r²SCAN predicts that GeInPb$_{2}$S$_{5}$ [#36] has an EFG tensor eigenvalue V$_{zz}$ for In of -5.19 ×10²¹ V/m², an asymmetry parameter of the electric field gradient at In of 0.99, an In quadrupolar coupling magnitude of 97.0 MHz, a highest nuclear quadrupole resonance frequency of indium of 14.8 MHz, an EFG tensor eigenvalue V$_{zz}$ for Ge of -7.01 ×10²¹ V/m² and an asymmetry parameter of the electric field gradient at Ge of 0.24.